First-principles data

Hf2N2O [C2/m, no. 12], (100) facet, 4.4 Å thick / PBE0+D3(BJ) / electron affinity 2.5 eV
trigonal Te, (0001) facet, 5.9 Å thick / DFT (PBEsol) / electron affinity 4.9 eV [expt.: Te (P3121): electron affinity = 4.44 eV (298 K)]
fluorite CdF2 [Fm-3m], (111) surface, 15.8 Å film / r2SCAN meta-GGA / electron affinity 4.7 eV [expt.: CdF2 (fluorite, Fm-3m): electron affinity = 4 eV (single crystal, photoemission yield)]
Si5C3 [Cm], (010) surface, 8.0 Å film / r2SCAN meta-GGA (remark: doubtful: the cells may differ in a second way, such as a distortion that only some of them made, so their differences needn't come from the stated change) / electron affinity 4.6 eV